At the scalar-relativistic Hartree-Fock level, the beryllium–cadmium neutral-atom pair in isolation (lowest electronic state found, head-on collision, vs. center-of-mass energy) (remark: not checked against measurements) shows a minimum approach distance at an energy of 1000 eV of 0.3633 Å and a minimum approach distance at an energy of 3000 eV of 0.2259 Å.
According to scalar-relativistic LDA, the iron–barium neutral-atom pair in isolation (lowest electronic state found, head-on collision, vs. center-of-mass energy) (remark: not checked against measurements) has a minimum approach distance at an energy of 1000 eV of 0.622 Å and a minimum approach distance at an energy of 3000 eV of 0.4481 Å.
At the scalar-relativistic r²SCAN level, the vanadium–ruthenium neutral-atom pair in isolation (lowest electronic state found, head-on collision, vs. center-of-mass energy) (remark: not checked against measurements; r2SCAN's free V atom has a configuration that isn't the lowest in CCSD(T)) shows a minimum approach distance at an energy of 1 eV of 1.490 Å, a minimum approach distance at an energy of 3 eV of 1.447 Å, a minimum approach distance at an energy of 10 eV of 1.347 Å, a minimum approach distance at an energy of 30 eV of 1.201 Å and a minimum approach distance at an energy of 100 eV of 0.993 Å.
According to scalar-relativistic PBE0, the niobium–hafnium neutral-atom pair in isolation (lowest electronic state found, head-on collision, vs. center-of-mass energy) (remark: not checked against measurements; lacks spin-orbit coupling, which matters here) has a minimum approach distance at an energy of 1 eV of 1.769 Å, a minimum approach distance at an energy of 3 eV of 1.705 Å, a minimum approach distance at an energy of 10 eV of 1.572 Å, a minimum approach distance at an energy of 30 eV of 1.390 Å and a minimum approach distance at an energy of 100 eV of 1.153 Å.
At the scalar-relativistic LDA level, the calcium–tellurium neutral-atom pair in isolation (lowest electronic state found, head-on collision, vs. center-of-mass energy) (remark: not checked against measurements) shows a minimum approach distance at an energy of 1000 eV of 0.605 Å and a minimum approach distance at an energy of 3000 eV of 0.4139 Å.
According to scalar-relativistic Hartree-Fock, the sodium–mercury neutral-atom pair in isolation (lowest electronic state found, head-on collision, vs. center-of-mass energy) (remark: not checked against measurements) has a minimum approach distance at an energy of 1000 eV of 0.548 Å and a minimum approach distance at an energy of 3000 eV of 0.3766 Å.
According to scalar-relativistic ωB97M-V, an isolated pair of neutral As and Pd atoms (lowest electronic state found, head-on collision, by centre-of-mass energy) (remark: not checked against measurements) has a minimum approach distance at an energy of 1000 eV of 0.634 Å and a minimum approach distance at an energy of 3000 eV of 0.4579 Å.
At the scalar-relativistic PBE0 level, the tantalum–iridium neutral-atom pair in isolation (lowest electronic state found, head-on collision, vs. center-of-mass energy) (remark: not checked against measurements; lacks spin-orbit coupling, which matters here) shows a minimum approach distance at an energy of 1 eV of 1.700 Å, a minimum approach distance at an energy of 3 eV of 1.661 Å, a minimum approach distance at an energy of 10 eV of 1.562 Å, a minimum approach distance at an energy of 30 eV of 1.412 Å and a minimum approach distance at an energy of 100 eV of 1.197 Å.
According to scalar-relativistic ωB97M-V, the neon–rhenium neutral-atom pair in isolation (lowest electronic state found, head-on collision, vs. center-of-mass energy) (remark: not checked against measurements; lacks spin-orbit coupling, which matters here) has a minimum approach distance at an energy of 1 eV of 2.195 Å, a minimum approach distance at an energy of 3 eV of 1.841 Å, a minimum approach distance at an energy of 10 eV of 1.503 Å, a minimum approach distance at an energy of 30 eV of 1.233 Å and a minimum approach distance at an energy of 100 eV of 0.950 Å.
According to scalar-relativistic r²SCAN, the iron–germanium neutral-atom pair in isolation (lowest electronic state found, head-on collision, vs. center-of-mass energy) (remark: not checked against measurements) has a minimum approach distance at an energy of 1000 eV of 0.541 Å and a minimum approach distance at an energy of 3000 eV of 0.3837 Å.
At the scalar-relativistic r²SCAN level, the rhodium–lead neutral-atom pair in isolation (lowest electronic state found, head-on collision, vs. center-of-mass energy) (remark: not checked against measurements; lacks spin-orbit coupling, which matters here) shows a minimum approach distance at an energy of 1 eV of 1.961 Å, a minimum approach distance at an energy of 3 eV of 1.886 Å, a minimum approach distance at an energy of 10 eV of 1.730 Å, a minimum approach distance at an energy of 30 eV of 1.528 Å, a minimum approach distance at an energy of 100 eV of 1.261 Å and a minimum approach distance at an energy of 300 eV of 1.006 Å.
According to scalar-relativistic MP2, an isolated pair of neutral Rb and Pb atoms (lowest electronic state found, head-on collision, by centre-of-mass energy) (remark: not checked against measurements) has a minimum approach distance at an energy of 300 eV of 0.984 Å, a minimum approach distance at an energy of 1000 eV of 0.729 Å and a minimum approach distance at an energy of 3000 eV of 0.528 Å.